Calculated properties

When an ultrathin sheet of Sb1 Sc1 Se1 Te2 (+1% biaxial strain in its plane) is calculated with DFT (LDA), the energy relative to the unstrained cell is 1.648 meV/atom and the mean in-plane stress, positive in tension is 0.909 N/m.

We ran PET-OMAD-S+D3(BJ) (machine-learned potential) on Bi2 Mg2 Sr1 [#164] (+2.4% uniaxial strain along [11-20], other dimensions held) and found that its energy relative to the unstrained cell is 3.502 meV/atom and its uniaxial stress, positive in tension is 1.575 GPa.

When Mg2CdPb [Pmm2] (-3% biaxial strain in the (100) plane) is calculated with DFT-PBE (remark: doubtful), the energy relative to the unstrained cell is 6.206 meV/atom.

We ran GFN1-xTB (tight binding) on Al1 Ga5 N6 [#157] (+2% uniaxial strain along [11-20]) and found that its energy relative to the unstrained cell is 2.310 meV/atom and its uniaxial stress, positive in tension is 2.873 GPa.

We ran DFT-PBEsol on Ge4 Si3 Sn3 [#160] (+1.8% shear strain between [1-100] and [0001]) and found that its energy relative to the unstrained cell is 0.885 meV/atom and its shear stress is 0.623 GPa.

We ran PET-OMat-S (machine-learned potential) on CdZnMo2O8 [P2] (+0.8% biaxial strain in the (100) plane) and found that its energy relative to the unstrained cell is 0.857 meV/atom and its mean in-plane stress, positive in tension is 1.377 GPa.

We ran Stillinger-Weber (force field) on an ultrathin sheet of Mo2 S1 Se3 (+4% uniaxial strain along a shortest lattice vector) and found that its energy relative to the unstrained cell is 14.33 meV/atom and its uniaxial stress, positive in tension is 3.638 N/m.

We ran DFT-PBEsol on Te8 Ti1 W1 [#89] (+2.4% biaxial strain in the (001) plane, other dimensions held) (remark: doubtful) and found that its energy relative to the unstrained cell is 10.05 meV/atom.

We ran SevenNet-l3i5 (machine-learned potential) on Br3 Cl3 Os1 Tl2 [#42] (+3.6% biaxial strain in the (001) plane) and found that its energy relative to the unstrained cell is 2.783 meV/atom and its mean in-plane stress, positive in tension is 0.383 GPa.

We ran DFT-PBE on rhombohedral NaNbO3 [#161] (+0.75% uniaxial strain along [0001]) and found that its energy relative to the unstrained cell is 0.260 meV/atom and its uniaxial stress, positive in tension is 1.096 GPa.

When Ge3 N8 Si2 Sn1 [#6] (-1.5% uniaxial strain along [100]) is calculated with DFT-PBEsol, the energy relative to the unstrained cell is 1.573 meV/atom and the uniaxial stress, positive in tension is -2.584 GPa.

We ran DFT (LDA) on β-H2CdO2 (-2.4% biaxial strain in the (0001) plane, other dimensions held) and found that its energy relative to the unstrained cell is 7.443 meV/atom and its mean in-plane stress, positive in tension is -5.861 GPa.

We ran MEAM (force field) on Cu5 Ni1 [#123] (+0.5% uniaxial strain along [100]) and found that its energy relative to the unstrained cell is 0.141 meV/atom and its uniaxial stress, positive in tension is 0.768 GPa.

When Bi2 Hf4 K1 Na1 O12 [#25] (-0.5% biaxial strain in the (100) plane) is calculated with SevenNet-l3i5 (machine-learned potential), the energy relative to the unstrained cell is 0.542 meV/atom and the mean in-plane stress, positive in tension is -1.221 GPa.

When Cd1 S1 [#186] (+0.5% biaxial strain in the (10-10) plane) is calculated with SevenNet-l3i5 (machine-learned potential), the energy relative to the unstrained cell is 0.287 meV/atom and the mean in-plane stress, positive in tension is 0.352 GPa.

We ran PET-OMat-S (machine-learned potential) on C5 Nb1 Ta3 Ti1 [#160] (-3% uniaxial strain along [0001]) and found that its energy relative to the unstrained cell is 12.02 meV/atom and its uniaxial stress, positive in tension is -11.60 GPa.

We ran DFT-r2SCAN on B1 LiCl (+4.5% biaxial strain in the (110) plane) and found that its energy relative to the unstrained cell is 14.93 meV/atom and its mean in-plane stress, positive in tension is 2.962 GPa.

When TiGeSiO6 [P2] (-2% uniaxial strain along [010]) is calculated with rigid-ion Morse (force field), the energy relative to the unstrained cell is 1.384 meV/atom and the uniaxial stress, positive in tension is -1.277 GPa.

We ran DFT-PBEsol on La5 O9 Y1 [#8] (-1.2% biaxial strain in the (010) plane) and found that its energy relative to the unstrained cell is 2.419 meV/atom and its mean in-plane stress, positive in tension is -1.942 GPa.

When an ultrathin sheet of Br2 Ca2 Cu1 O2 (+2.4% biaxial strain in its plane) is calculated with PET-OMAD-S (machine-learned potential), the energy relative to the unstrained cell is 12.32 meV/atom and the mean in-plane stress, positive in tension is 3.682 N/m.

We ran PET-OMat-S (machine-learned potential) on Hg1 K2 O2 [#139] (-0.5% uniaxial strain along [110]) and found that its energy relative to the unstrained cell is 0.064 meV/atom and its uniaxial stress, positive in tension is -0.183 GPa.

We ran DFT-PBEsol on O5 Sn1 W1 [#6] (-2.4% uniaxial strain along [100]) and found that its energy relative to the unstrained cell is 4.843 meV/atom and its uniaxial stress, positive in tension is -4.352 GPa.

We ran PBE+D3(BJ) on InGaSe2 [P63mc] (-0.5% biaxial strain in the (0001) plane) and found that its energy relative to the unstrained cell is 0.470 meV/atom and its mean in-plane stress, positive in tension is -0.468 GPa.

We ran MACE-MPA-0 (machine-learned potential) on Sr2TiSnO6 [P4mm] (+0.75% biaxial strain in the (001) plane) and found that its energy relative to the unstrained cell is 1.381 meV/atom and its mean in-plane stress, positive in tension is 2.213 GPa.